When YCa2SbO6 in R3 is calculated with HISS, the computed smallest direct gap is 6.874 eV.